AcBr2I(110) surface (Cmcm), slab thickness = 8.9 Å | LDA (remark: doubtful: it includes the strain energy of another functional's geometry) | E_surf 0.48 J/m2
BaCuBiAs (P4/nmm), (100) surface, 8.7 Å film | LDA (remark: doubtful: it includes the strain energy of another functional's geometry) | E_surf 0.60 J/m2
ULa2O6(11-20) surface (P-3m1), slab thickness = 3.9 Å | r2SCAN | E_surf 0.72 J/m2
Hf2RuZn(110) surface (P4/mmm), slab thickness = 9.1 Å | PBEsol | E_surf 1.97 J/m2
AuIn(10-10) surface (P6_3/mmc), slab thickness = 11.2 Å | PBEsol | E_surf 0.71 J/m2
CsZnAs (C2/m), (010) surface, 10.4 Å film | PET-OMat-S (machine-learned potential) | E_surf 0.34 J/m2
InB2P2As(11-20) surface (P3m1), slab thickness = 7.0 Å | LDA (remark: doubtful: it includes the strain energy of another functional's geometry) | E_surf 0.64 J/m2
InSn2Te4(110) surface (I-42d), slab thickness = 3.7 Å | MS-PBEl (remark: doubtful: it includes the strain energy of another functional's geometry) | E_surf 0.19 J/m2
PtAu5Cu6 (Immm), (001) surface, 17.7 Å film | EAM (force field) | E_surf 1.29 J/m2
Li2Cu2TiS4 (I-42m), (001) surface, 22.5 Å film | HISS (remark: doubtful: it includes the strain energy of another functional's geometry) | E_surf 0.40 J/m2
ScPd4Ga2Al(10-10) surface (R-3m), slab thickness = 5.1 Å | r2SCAN | E_surf 1.27 J/m2
BiSO3F(010) surface (P2_1/m), slab thickness = 7.1 Å | HSE06 (remark: doubtful: it includes the strain energy of another functional's geometry) | E_surf 0.23 J/m2
fcc palladium(311) surface, slab thickness = 5.8 Å | r²SCAN+SOC (remark: doubtful: it includes the strain energy of another functional's geometry) | E_surf 1.81 J/m2; vs experiment: Pd (fcc, Fm-3m): mean surface energy = 2.1 J/m²
NiCu (Pnma), (100) surface, 10.5 Å film | MACE-MPA-0 (machine-learned potential) | E_surf 1.94 J/m2
Sc3MnC3(001) surface (Cmcm), slab thickness = 7.0 Å | PET-OMat-S (machine-learned potential) | E_surf 1.28 J/m2
AlCu(010) surface (P2_1/m), slab thickness = 8.0 Å | HSE12 (remark: doubtful: it includes the strain energy of another functional's geometry) | E_surf 1.30 J/m2